Computed values

compound; space group; case; functional; remark; result
cerium disilicide (110) surface; I4_1/amd, #141; 10.0 Å slab; DFT-r2SCAN; doubtful: the average over energy may be far from the value at the Fermi level itself, and can even change the other way; density of states within about 0.2 eV of the Fermi level 1.672 states/eV per atom
LaSrSi3; Cmcm, #63; neutral missing Si atom (site 2 of 3), pure-element reservoirs, 30-atom supercell; DFT-r2SCAN; -; formation energy 0.09 eV
Cd3SeTe2; Cc, #9; I at the Se position, 1 out of 6; DFT-r2SCAN; -; "lattice constant a 7.939 Å; lattice constant b 13.74 Å; lattice constant c 7.925 Å; mean distance from the doped site to its 4 nearest neighbours 3.079 Å; change in volume per atom 2.992 %"
GaIn3Se4; R3m, #160; neutral missing Ga atom, 32 atoms per supercell; HSE06+D3(BJ); -; "calculated widest gap near the Fermi level 0.327 eV; calculated gap between filled and empty levels 0.000 eV"
NiScLaS3; P2_1/m, #11; neutral missing S atom (6-fold site), pure-element reservoirs, 24-atom supercell; DFT-r2SCAN; -; formation energy 4.30 eV
Ge3Si; P21/m; (010) surface, 11.8 Å film, hydrogen-capped; LAK; doubtful: it includes the strain energy of another functional's geometry; surface energy relative to the bulk and H2 molecules 0.196 J/m²
BaAl4; I4/mmm; Si substituting for Al (5-fold site), under -1.5% of biaxial strain in the (001) plane, 1 in 20; DFT-PBEsol; -; substitution energy -0.11 eV
HfLi2Cs2Se4; C222, #21; Rb at the Cs position, 1 out of 8; DFT-HSE06; -; "calculated widest gap near the Fermi level 3.492 eV; calculated gap between filled and empty levels 3.492 eV"
Nb4AlSiC2; P-6m2; As substituting for Si, 1 in 4; DFT-HSE06; -; density of states within about 0.4 eV of the Fermi level 0.260 states/eV per atom
Ni6Pd2N; -; (111) surface slab, thickness ≈ 8 Å, indices referred to the ordered cell; DFT (LDA); -; work function 5.40 eV
WZn2MgN4 (100) surface; I-42m, #121; 11.7 Å slab; DFT-HSE06; -; surface energy 2.26 J/m²
AgCu3Pd10Mo2; Amm2, #38; -; r2SCAN+SOC; -; density of states within about 0.4 eV of the Fermi level 0.713 states/eV per atom